DFT results

bare Ru(0001) versus amorphous Ta2O5 with 4.7 OH per nm², initial uptake of bis(ethylcyclopentadienyl)ruthenium after the inhibitor trimethoxy(propyl)silane (100 Pa; a layer with a one-molecule gap in each cell wherever it stays), precursor at 10 Pa
functional: transition-state theory on r²SCAN+rVV10 (no better than guessing on published processes)
remark: this method missed its lab check on sticking probabilities; first steps on ideal surfaces, not a film's selectivity; one patch of a glass that a learned potential made; the slab has a lower form; this approach missed its lab check on selectivity; uptake on Ta2O5 is rough
log10[uptake rate on Ru(0001) / uptake rate on Ta2O5] at 250 °C: 14.1